First-principles data

BaAl2O(BO3)2 in R32, No. 155 was studied in r2SCAN meta-GGA, where its cell volume per atom equals 15 Å³ per atom.

Al8BC5 in R-3m, No. 166 was studied in linear response in r²SCAN, where its electron-phonon coupling constant equals 0.31.

Zr2B in R-3m was studied in r2SCAN meta-GGA, where its signed spin polarisation of the current (majority +, minority −) equals 0.00 %, its minimum directional plasma frequency equals 2.46 eV, its largest principal plasma frequency equals 4.15 eV, its ρ0λ equals 15.8 10⁻¹⁶ Ω m², its best-axis resistivity scaling figure of merit ρ0 × λ equals 12.6 10⁻¹⁶ Ω m² and its product of bulk resistivity and mean free path along the least favourable axis equals 32.1 10⁻¹⁶ Ω m².

Within HSE06 hybrid DFT, Ba4SiBr4 in C2/m, No. 12 is found to have a cell volume per atom of 44 Å³ per atom.